{"compound": "free-standing (001) slab of monoclinic (P21/c) ZrO2 with 6 cation layers", "system": "2×1 cell with bare faces: 1 Ba substituted for Zr, 1 V_O, 54 Å² cell, dopant layer = 2nd cation layer from the surface", "method": "PBEsol on r²SCAN+rVV10 geometries", "remark": "the same calculation in r2SCAN+rVV10 missed its lab check; includes a lasting rearrangement of the host; the doped film is only metastable with the dopants in the middle", "Ba segregation energy relative to the film center, negative if favourable [eV per Ba]": -0.801}
{"compound": "free-standing (001) slab of monoclinic (P21/c) HfO2 with 6 cation layers", "system": "2×1 cell with bare faces: 1 Ba substituted for Hf, 1 V_O, 53 Å² cell, dopant layer = 2nd cation layer from the surface", "method": "r²SCAN on r²SCAN+rVV10 geometries", "remark": "the same calculation in r2SCAN+rVV10 missed its lab check", "Ba segregation energy relative to the film center, negative if favourable [eV per Ba]": -1.400}